Simulation summary

transition-state theory on r2SCAN+rVV10 run on vitreous GeSe, reaction Ge-Se + HF → Ge-F + H-Se of one molecule with one Ge-Se bond, at one 2.4 Å bond picked as typical, with the attacked Ge bonded to 4 Se, and the leaving Se to 2 Ge at an angle of 98° to the bond (remark: not checked against measurements; a learned potential made the glass; the highest of 2 saddles; no tunnelling or back reaction) finished: decadic logarithm of the kinetic prefactor in s⁻¹ with the zero-point vibrational term at 25 °C = 14.1, log10(k/s⁻¹) at 400 °C, with the molecule already next to the bond = 3.1, log10 per-bond rate (s⁻¹, equilibrated with 1 bar of gas, 400 °C) = -1.9, decadic logarithm of the kinetic prefactor in s⁻¹ with the zero-point vibrational term at 400 °C = 13.2, log10(k/s⁻¹) at 900 °C, with the molecule already next to the bond = 7.1, log10 per-bond rate (s⁻¹, equilibrated with 1 bar of gas, 900 °C) = 1.6
r²SCAN run on amorphous In-Ga-Zn oxide (In:Ga:Zn = 1:4:1), O atom (bonded to 1 Ga and 2 Zn; 2.66 Å from the defect) at an O vacancy holding one H (charge -1; as H on metal; the missing O was bonded to 2 Ga and 1 Zn; nearest metals Ga at 1.5 Å, Ga at 1.5 Å, Zn at 2.1 Å, Zn at 3.5 Å and Zn at 3.6 Å) (remark: such values missed their lab check; a learned potential made the glass; metals trap two of the electrons, and in HSE06 such forms are almost never as stable as charge +1) finished: ¹⁷O quadrupolar coupling constant C_Q = 3.04 MHz, asymmetry parameter η of the electric field gradient tensor = 0.79
HSE06 (partly with r2SCAN force constants) + T-matrix run on C (Fd-3m), F on C's site, charge -1, 2 unpaired electrons (remark: not checked against measurements; leaves out scattering by the defect's spin or reorientation; from a small supercell, whose images affect the defect strongly) finished: lowest frequency of resonant phonon scattering, identified from phase shifts, sharp or broad = 7.2 THz
r²SCAN run on zincite (ZnO), gold atom occupying a zinc lattice site, in its lowest form at each charge (remark: not checked against measurements) finished: relaxation volume of the defect with charge 0 = 6.9 Å³, formation energy sensitivity to equibiaxial tensile strain in the (001) plane for the defect with charge 0, ∂E_form/∂ε = -104 meV/%, lowest slope of formation energy vs. tensile strain among defect orientations, uniaxial stress along [100], charge 0 = -61 meV/%, strain derivative of the defect formation energy for uniaxial stress along [100] (tensile strain positive), charge state 0, maximum over defect orientations = -10 meV/%
r²SCAN run on zinc-blende GaP (F-43m), N on P's site next to O on P's site, charge +1, Cs symmetry, local vibrational mode: the 6th highest of 6, in a phonon gap finished: fractional contribution of the defect's oxygen atom to the kinetic energy of the mode = 0.63, kinetic energy fraction of the mode localized on a Ga neighbor at 2.01 Å from the defect O = 0.06, fraction of the mode's kinetic energy on a Ga atom 2.02 Å from the defect's O atom (larger fraction of 2 such atoms) = 0.06, squared amplitude of the normalised mass-weighted eigenvector on a Ga atom 2.02 Å from the defect O, smaller of 2 such values = 0.06, angle between ⟨111⟩ and the displacement of the defect O atom = 1 deg
PBEsol ΔSCF on r2SCAN+rVV10 geometries run on hydroxylated alpha-phase Al₂O₃ (0001) with 15.3 × 10¹⁴ bridging OH groups per cm², Ga atom (in CH3Ga; bonded to C, and to 3 O of the surface) of the adsorbed product of the step O-H* + O-GaMe2* → (O)2GaMe* + CH4 (earlier: GaMe3 binds at O-H and loses Me as CH4), coverage 0.73 per nm² (remark: its lab check passed, but had no case like this; its calibration, in a metal, may not carry over; the product may have lower forms) finished: Ga 2p3/2 core ionization energy (relative to the vacuum level of the surface with no adsorbate, calibrated using one experimental peak) = 1121.07 eV
LAK on r2SCAN geometries run on amorphous In-Ga oxide (In:Ga = 2:1), O atom (bonded to 2 In and 1 Ga at 1.85 to 2.18 Å), defect-free, quenched sample 5 (remark: such values missed their lab check; a learned potential made the glass) finished: ¹⁷O quadrupolar coupling constant C_Q = 4.39 MHz
PBEsol on HSE06 geometries run on bixbyite In₂O₃ (Ia-3), bromine atom occupying an oxygen lattice site, charge +2, spin 1/2, about C1 symmetry, nucleus: In with 5 O at 2.06 to 2.22 Å and 1 Br at 2.97 Å, 5.12 Å from the atom with the most spin (remark: the isotropic part lacks core polarization) finished: A_iso(¹¹⁵In) = -36.1 MHz, anisotropic ¹¹⁵In hyperfine interaction constant b (A∥ = a + 2b) = 2.27 MHz
r²SCAN run on a-InGaO (In:Ga = 3:1), In atom (bonded to 4 O and 1 H; to 5 O without the defect; 1.97 Å from the defect) at an O vacancy holding one H (charge -1; as H on metal; the missing O was bonded to 3 In and 1 Ga; nearest metals In at 2.1 Å, In at 2.2 Å, Ga at 2.5 Å, In at 2.7 Å and In at 3.6 Å) (remark: such values missed their lab check, which had only other elements; a learned potential made the glass; it may ionize in a larger cell; metals trap two of the electrons, and in HSE06 such forms are almost never as stable as charge +1) finished: C_Q (e²qQ/h) of ¹¹⁵In = 251 MHz, asymmetry parameter η of the electric field gradient tensor = 0.68
r2SCAN+rVV10 run on polar orthorhombic (Pca21) ZrO2 with La on 6.25% of the cation sites and Ta on 6.25% of the cation sites, clamped to the polar phase's (001) plane at 0% biaxial strain, in its own lowest orientation, one quasi-random Zr28La2Ta2O64 cell finished: effective number of nearest neighbors of La = 6.9, average bond length l_av of La = 2.376 Å, effective number of nearest neighbors of Zr = 6.7, average bond length l_av of Zr = 2.148 Å, effective number of nearest neighbors of Ta = 6.5, average bond length l_av of Ta = 2.044 Å
rev-vdW-DF2 run on bare m-HfO₂(001) surface, ordered monolayer of the phosphonic acid C6H6F9O3P (R-PO(OH)2 → RPO3H* + H*, R = 1H,1H,2H,2H-perfluorohexyl, H* on a surface anion), 1.9 molecules per nm², 1 per cell (remark: this kind of calculation missed its lab check; such tilts were far too large; protons moved, so the layer isn't quite the equation's product; includes a rearrangement of the surface) finished: tail-group tilt (from surface normal) = 74 deg
DD-r2SCAN run on w-AlN, selenium atom occupying a nitrogen lattice site, net spin 0 μB at charge +1 and 1 μB at charge 0 finished: mass-weighted lattice relaxation ΔQ between the +1 and 0 charge states = 2.03 amu^½ Å, maximum displacement of any atom between the q = +1 and q = 0 geometries = 0.20 Å
r²SCAN run on α-Ge, substitutional carbon impurity paired with an oxygen interstitial, at the measured lattice, charge 0, Cs symmetry, local vibrational mode: the 4th highest of 5 finished: ν_harm = 488 1/cm, ω_harm (¹²C → ¹³C at the defect's C) = 470 1/cm
HSE06 run on nitrogen vacancy near the HfO₂/GaN(0001) interface, 3.5 Å into the GaN from interface 2, the N face, (000-1), of GaN against HfO2, at a site bonded to 4 Ga (remark: one site in one model; a metastable level; this method missed its lab check) finished: (+2/+1) charge transition level above the VBM of amorphous HfO₂ = 1.37 eV, thermodynamic transition level (+2/+1), energy below the conduction band minimum of amorphous HfO₂ = 4.19 eV, ε(0/-1) − E_VBM, GaN = 3.04 eV, E_C − E_t (0/-1, GaN) = 0.17 eV, (0/-1) charge transition level above the VBM of amorphous HfO₂ = 3.69 eV, thermodynamic transition level (0/-1), energy below the conduction band minimum of amorphous HfO₂ = 1.87 eV
B3LYP-D4/C-PCM run on TS2 for aqueous Si–N hydrolysis of Si(OH)₃-N(CH₃)SiH₃ (SiCN cluster model) by H2O, 3 further explicit waters, in pure water, associative path; at this point: Si-N breaks and 3 H transfers finished: length of the Si–N bond to the leaving group = 2.413 Å, absolute value of the imaginary frequency = 176 1/cm
r2SCAN-D4/SMD//B3LYP-D4 run on aqueous-phase hydrolysis of the Ge-O linkage by H₃O⁺ in the Ge(OH)₃-OGe(OH)₃ cluster representing GeO₂, no further explicit waters, etchant at 1 mol/L, associative path (remark: this method missed its lab check; the change with temperature is unreliable; with so few waters the barrier may be far off) finished: log10 of the Eyring rate constant per bond (s⁻¹) at 80 °C and 1 M etchant = 3.6, log10 of the Eyring rate constant per bond (s⁻¹) at 160 °C and 1 M etchant = 5.3